Mg$_{8}$NiB$_{31}$ (magnesium nickel boride) (Cm, no. 8)
functional: HSE06
calculated HOMO-LUMO energy gap ΔE$_{HL}$: 0.000 eV

intermetallic Ca$_{2}$Cu$_{2}$Ga(0 1 0) surface (C2/c, no. 15), slab thickness = 8.3 Å
functional: HSE06
work function Φ: 3.1 eV

K$_{2}$LiAlP$_{2}$ (potassium lithium aluminum phosphide) (Ibam, no. 72), Na$_\text{Li}$ defect, 1-in-4 replacement
functional: r²SCAN
unit-cell edge length a: 6.257 Å
unit-cell edge length b: 14.69 Å
unit-cell parameter c: 6.148 Å
average distance from the impurity site to the 4 nearest atoms: 2.752 Å
relative change in mean atomic volume: 2.427 %

intermetallic Nb$_{5}$CrMn$_{4}$(1 1 0) surface (P4/mmm, no. 123), slab thickness = 8.6 Å
functional: AM05
calculated band gap E$_{g}$: 0.0 eV

GdSbO$_{4}$ (P2/c, no. 13)
functional: HISS
calculated band gap E$_{g}$: 5.5 eV

W$_{3}$TaS$_{5}$Se$_{3}$ (Cm, no. 8), S$_\text{Se}^{0}$ defect (site 1 of 3), relative to the pure elements, supercell of 24 atoms
functional: HSE06+D3(BJ)
remark: doubtful: it includes the strain energy of another functional's geometry
ΔE$_{f}$: -0.4 eV

ramsdellite TiO2 (Pnma), Re substituting for Ti, 1 in 8
functional: LDA
calculated HOMO-LUMO energy gap ΔE$_{HL}$: 0.287 eV

Ta2PtNiCu2Al2 (P-4m2)
functional: r²SCAN
atomic volume: 14 Å³ per atom

alpha-Y$_{2}$Si$_{2}$O$_{7}$, V$_\text{O}^{0}$ defect (site 2 of 14), cell size N$_{atoms}$ = 44
functional: HSE06
average outward breathing displacement of the defect's nearest neighbours: -0.237 Å
maximum atomic displacement in the host lattice: 0.238 Å

Al$_{3}$Ga$_{2}$P$_{4}$As(0 1 0) surface (Imm2, no. 44), slab thickness = 5.8 Å
functional: rSCAN
ionisation energy: 5.8 eV

HfZrTaS$_{6}$ (hafnium zirconium tantalum sulfide) (Cm, no. 8), 2D sheet, 2-layer slab
functional: LDA
average DOS within approximately ±0.2 eV of the Fermi level: 0.338 states/eV per atom

ZnCdHg4Se2Te4 (C2)
functional: PET-OMAD-S (machine-learned potential)
remark: doubtful: it relaxed to a cell whose proportions differ from the given one's by over 8%
heat of formation: -0.2 eV per atom

Pb$_{3}$SeTe$_{2}$ (Pmmn, no. 59)
functional: r²SCAN
heat of formation: -0.6 eV per atom

(101) SrGaAlSe4 surface (No. 125), 9.6 Å slab
functional: PET-OMat-S+D3(BJ) (machine-learned potential)
surface energy per unit area: 0.7 J/m^2

Mg$_{2}$STe(11-20) surface (R3m, no. 160), slab thickness = 12.8 Å
functional: HSE06
calculated band gap E$_{g}$: 3.0 eV

PoHgSe$_{2}$ (C2/m, no. 12), 2D sheet, 1-layer-thick film
functional: MGGAC
E$_{vac}$ − E$_{CBM}$: 3.7 eV

intermetallic Y$_{3}$PdIn$_{2}$Al$_{3}$ (P-62m, no. 189)
functional: PBEsol
calculated band gap E$_{g}$: 0.0 eV

Ti$_{3}$Ge (titanium germanide) (Cmcm, no. 63), (1 1 0) facet, slab thickness = 10.0 Å
functional: PBEsol
average DOS within approximately ±0.2 eV of the Fermi level: 1.040 states/eV per atom

Sr2CaO3 (P-3m1), (10-10) surface, 9.2 Å film
functional: HSE06
ionisation energy: 3.8 eV

intermetallic WCr$_{5}$ (C2/m, no. 12)
functional: PBEsol
atomic volume: 12 Å³ per atom

V$_{4}$PS$_{8}$ (F-43m, no. 216), In$_\text{V}$ defect, 1-in-8 replacement
functional: BEEF-vdW
remark: doubtful
net magnetic moment of the simulation cell (spin only): 1.219 μ_B

intermetallic VMo$_{3}$(1 1 0) surface (Fm-3m, no. 225), slab thickness = 4.4 Å
functional: r²SCAN
average DOS within approximately ±0.2 eV of the Fermi level: 1.187 states/eV per atom

Ga$_{2}$In$_{3}$As$_{4}$Sb(11-20) surface (R3m, no. 160), slab thickness = 4.2 Å
functional: MS0
E$_{vac}$ − E$_{CBM}$: 3.7 eV

Hf2NbGa (P4/mmm), (110) surface, 12.1 Å film
functional: optB88-vdW
remark: doubtful: it includes the strain energy of another functional's geometry
surface energy per unit area: 1.9 J/m^2

intermetallic TiPdNiSn(1 1 0) surface (F-43m, no. 216), slab thickness = 4.4 Å
functional: LDA
average DOS within approximately ±0.2 eV of the Fermi level: 1.021 states/eV per atom

intermetallic NbWMo$_{2}$(1 0 0) surface (Immm, no. 71), slab thickness = 6.3 Å
functional: PET-OMAD-S (machine-learned potential)
surface energy per unit area: 3.6 J/m^2

Ni2AgSi (P4/mmm)
functional: SevenNet-l3i5 (machine-learned potential)
remark: without LO-TO splitting
highest-frequency Γ mode without LO–TO splitting: 340 cm^-1

Hf2CoN2 (I4/mmm), (001) surface, 17.4 Å film
functional: LDA
remark: doubtful: it includes the strain energy of another functional's geometry
surface energy per unit area: 2.0 J/m^2

scheelite-type VYO$_{4}$, Au$_\text{V}$ defect, 1-in-4 replacement
functional: SCAN+rVV10
net magnetic moment of the simulation cell (spin only): 1.998 μ_B
maximum local spin moment: 0.506 μ_B

EuCrO$_{4}$ (europium chromium oxide) (I4$_{1}$/amd, no. 141)
functional: HSE06
maximum local spin moment: 6.015 μ_B

Sc$_{2}$InAlN$_{4}$ (scandium indium aluminum nitride) (P4mm, no. 99), Pb$_\text{Sc}$ defect (site 2 of 2), 1-in-8 replacement
functional: AM05
remark: doubtful
net magnetic moment of the simulation cell (spin only): 0.356 μ_B
maximum local spin moment: 0.078 μ_B

intermetallic MgPd$_{3}$Au$_{3}$ (P6$_{3}$/m, no. 176)
functional: r²SCAN+D3(BJ)-ATM
heat of formation: -0.3 eV per atom